Calculations on Sb_S (site 1 of 2) in a sheet of ZrS₂Br₂ (8.33% Sb) with WC yield a total spin moment ms of the cell of 1 Bohr magnetons and a maximum local spin moment of 0.462 Bohr magnetons.